Calculated properties

PbSe(100) on InP(100), lattice match 2 was studied in r2SCAN+rVV10, where its ideal work of separation (W_sep) equals 0.838 J/m^2, its closest atomic contact across the interface equals 2.89 Å and its interfacial dipole shift equals -0.240 eV.